monoclinic Fe₃Mo₂O₉ (P2₁) / r2SCAN+U / shear modulus 39 GPa / elastic modulus 108 GPa
HgSnBi2 (R-3m) / r2SCAN+rVV10 / shear modulus 18 GPa / elastic modulus 48 GPa
trigonal Ba₃Sn₄Ge₂ (P-3m1) / r²SCAN / shear modulus 24 GPa / elastic modulus 59 GPa
tetragonal CuMg₂InSe₄ (I-42m) / r²SCAN / shear modulus 20 GPa / elastic modulus 53 GPa
cubic Mn₃WO₆ (Pa-3) / r2SCAN+U / shear modulus 47 GPa / elastic modulus 124 GPa
ZrMoO4 (I41/amd) / r2SCAN+U / shear modulus 141 GPa / elastic modulus 360 GPa
Ta2MoFe6 (P63/mmc) / r²SCAN / shear modulus 112 GPa / elastic modulus 282 GPa
monoclinic Y₆Co₃Ni (Cm) / r²SCAN / shear modulus 23 GPa / elastic modulus 61 GPa
monoclinic Na₄Mg₄Pb₃ (C2/m) / r²SCAN / shear modulus 16 GPa / elastic modulus 40 GPa
monoclinic NiAlO₂ (P2₁/m) / r2SCAN+U / shear modulus 91 GPa / elastic modulus 232 GPa
rhombohedral NiPt (R-3m) / r²SCAN / shear modulus 104 GPa / elastic modulus 270 GPa
ZnGa2S4 (P-3m1) / r²SCAN / shear modulus 23 GPa / elastic modulus 60 GPa
Cs2CuO3 (Cmcm) / r²SCAN / shear modulus 13 GPa / elastic modulus 34 GPa
trigonal CrSeI (P3m1) / r2SCAN+rVV10 / shear modulus 19 GPa / elastic modulus 48 GPa
Ti4N (Cmce) / r²SCAN / shear modulus 80.7 GPa / elastic modulus 204 GPa
triclinic Li₄Pb₃Ni₃Nb₂O₁₆ (P1) / r2SCAN+U / shear modulus 49 GPa / elastic modulus 126 GPa